DFT results

## BaO4RuSr (100) surface (I4mm), film thickness 3.9 Å
PW91 results
work function Φ: 2.4 eV

## RuRhCoAl3 (Amm2), (010) surface, 10.3 Å film
LDA results
work function Φ: 5.0 eV

## HfTaSSe3 (Cm), sheet, 2 layers
PBE+D3(BJ) results
remark: doubtful
work function Φ: 4.9 eV

## B27 SiTi (001) surface, film thickness 10.0 Å
PBE+D2 results
work function Φ: 4.1 eV

## Mg2Si2Zn (001) surface (P2/c), film thickness 13.3 Å
r2SCAN results
work function Φ: 3.7 eV

## osbornite (NTi), (001)-oriented surface, film thickness 8.5 Å
PBEsol results
work function Φ: 2.9 eV
measured: NTi (Fm-3m): work function = 3.75 eV

## Cu2TeSe (P-6m2), (11-20) surface, 10.1 Å film
r2SCAN+SOC results
work function Φ: 5.2 eV

## rutile VO2 (P42/mnm), (001) surface, 5.4 Å film
WC results
work function Φ: 5.0 eV
measured: VO2 (P21/c): work function = 4.81 eV